Computed values

| compound | space group | case | method | remark | result |
|---|---|---|---|---|---|
| HfC | Fm-3m | under [111] uniaxial tensile stress | DFT (r2SCAN) | - | strain energy (at 15% tensile strain) 361.8 meV/atom |
| reaction Co(tmeda)Cl2(g) + 2/3 Al(CH3)3(g) → Co(s) + 2/3 AlCl3(g) + CH3N(CH3)CHCHN(CH3)CH3(g) + 2 CH4(g) | - | tmeda: tetramethylethylenediamine | ωB97M(2) with measured sublimation enthalpies | the same calculation in ωB97M-V missed its lab check | reaction enthalpy at 298 K -0.62 eV |
| monoclinic HfO2 | P21/c | (V_O + Ba_Hf) complex, charge -3, spin 1/2, on the O site with 3 Hf at a mean 2.08 Å, about C1 symmetry, nucleus: Hf with 6 O at 2.02 to 2.32 Å, 3.25 Å from the atom with the most spin | hybrid DFT (HSE06) | hardly checked against measurements for such a metal; the orbital term is left out, and may be large; the isotropic part lacks core polarization | principal ¹⁷⁷Hf hyperfine value (smallest in size) 2.26 MHz; principal ¹⁷⁷Hf hyperfine value (middle in size) 10.0 MHz; principal ¹⁷⁷Hf hyperfine value (largest in size) 18.7 MHz |
| Rh(acac)(cod) adsorbed on Rh(111) precovered with 11.4 Al per nm² | - | 1.57 nm² cell, acac: acetylacetonate, cod: 1,5-cyclooctadiene | rev-vdW-DF2 | this method missed its lab check on clean surfaces; a bond is so stretched that an adsorbate may be little more than its pieces; the layer has a lower arrangement that the search missed; the search may have missed a lower arrangement of the layer; it binds differently on the clean surface | change in adsorption energy from the clean surface (positive if weaker) -1.47 eV |
| pre-reaction complex of the gas-phase protolysis MoO2(NH2)Cl + NH3 → MoO2(NH2)2 + HCl | - | multiplicity = 1 | ωB97M-V//ωB97X-D3(BJ) | not checked against measurements | enthalpy at 298 K relative to the separated reactants -53.3 kJ/mol |
| interstitial Cl in amorphous In-Ga-O with an In/Ga atomic ratio of 1/5 | - | site-averaged, Fermi level at the conduction band minimum (n-type limit), ½Cl2 reference | hybrid DFT (HSE06) | a learned potential made the glass; not checked against measurements | formation energy (charge -1) -0.85 eV |
| Fe in place of Ti at the 180° domain wall on (110) in tetragonal PbTiO3 | - | with a and b clamped to SrTiO3, charge -1, defect at (0.5, 0.5, 0.5) of the non-polar parent's cell, one defect per 91 Å² of wall | r2SCAN on r2SCAN+rVV10 geometries | not checked against measurements | barrier for the same area of wall without the defect 0.353 eV |
| aqueous-phase hydrolysis of the Si-O linkage by H3O⁺ in the SiF3-OSi(OH)3 cluster representing SiO2 | - | 2 additional explicit H₂O, etchant at 1 mol L⁻¹, associative reaction path | ωB97M-V/C-PCM//B3LYP-D4 | this method missed its lab check; probably too high, as the hydronium must stay beside the bond | Gibbs energy barrier at 25 °C (largest rise from the reactants or any minimum reached first) 76.2 kJ/mol; log10 of the Eyring rate per bond in s⁻¹ (25 °C, 1 mol/L of etchant) -0.6 |
| rhombohedral Bi2Te3 | R-3m | Si on Te's site, on the 6c site with 3 Bi + 2 Te neighbours at a mean 3.36 Å | hybrid DFT (HSE06) | spin-orbit coupling matters here, and is left out; this method missed its lab check | transition level above valence band (+4/0) 0.35 eV; transition level below conduction band (+4/0) 0.51 eV; transition level above valence band (0/-2) 0.43 eV; transition level below conduction band (0/-2) 0.43 eV |
| h-BN | P63/mmc | B on N's site next to C on N's site, at the measured lattice, charge 0, spin 1/2, about C1 symmetry, nucleus: N with 3 B at 1.47 to 1.48 Å, 2.76 Å from the atom with the most spin | r2SCAN on HSE06 geometries | in a test radical the isotropic part was over 25% off the all-electron value | isotropic ¹⁴N hyperfine coupling a 2.46 MHz; axial ¹⁴N hyperfine coupling b (A∥ = a + 2b) 1.17 MHz |
| YAG (Y3Al5O12) | Ia-3d | P on O's site | DFT (r2SCAN) | - | unpaired electrons (charge +7) 0.0 |
| 4H-SiC | - | Fe_Si defect, Si(h) site, total magnetization 3 μ_B (q = +1) and 4 μ_B (q = 0) | DD-r2SCAN + one-dimensional multiphonon theory with HSE06 coupling | the spin is unsure; from an extrapolated curve; such values missed their lab check badly, and real capture can be far faster | direct multiphonon capture cross-section at 300 K (hole capture at charge 0) 3.7e-15 cm² |
| amorphous oxide of Ga and Zn in the atomic ratio 1:2 | - | Zn atom (bonded to 4 O at 1.89 to 2.09 Å), undefected host, quenched structure no. 4 | r2SCAN with semicore states | such values missed their lab check; a learned potential made the glass | quadrupole coupling C_Q of ⁶⁷Zn 25.2 MHz |
| Zn-O bond-breaking step in the etching of In, Ga, Zn or Sn oxide (e.g. IGZO or ITO, modeled by the Zn(OH)(H2O)2-OGa(OH)2(H2O) cluster) by aqueous HF2⁻ | - | 3 extra explicit H2O, [etchant] = 1 M, incoming ligand coordinates to the metal first | PBE0-D3(BJ)/SMD//B3LYP-D4 | this method missed its lab check; in ωB97M-V/SMD it lies below a neighboring minimum, so is no barrier from that side; includes the metal's uptake of water; the metal may hold too few waters; forms with a further bridge, which can be much lower, were left out | Gibbs energy of the third transition state relative to the separated reactants (Zn-O breaks, 25 °C) -1.5 kJ/mol |
| MgSiO3 in the amorphous state | - | one He atom, at one cell's bottleneck, in a ring of 1 Mg, 4 Si and 5 O atoms, centred 1.71 Å from the nearest atom of the undisturbed glass, closest contact He to O 2.12 Å | PBE0-D3(BJ) on r2SCAN+rVV10 geometries | not checked against measurements; a learned potential made the glass | barrier to permeation (highest point of the easiest path through the glass, relative to the free gas) 1.00 eV; barrier to diffusion (highest point of the easiest path through the glass, relative to the lowest site) 0.96 eV |
| α-cristobalite SiO2(101) with a single-silanol density of 4.9 nm⁻² | - | band of the antisymmetric N-C stretch of CH3 bonded to N (3 modes per cell) at the reacting site after the step Mg-O-H* + Hf(NMe2)4 → Mg-O-Hf(NMe2)3* + HNMe2 (earlier: MgCp2 binds at O-H and loses Cp as CpH, then H2O replaces the grafted group's Cp with OH, releasing CpH), 1.6 nm² surface cell | rev-vdW-DF2 | such values missed their lab check in r2SCAN+rVV10; the product may have lower forms | harmonic wavenumber (intensity-weighted mean) 1139 cm-1 |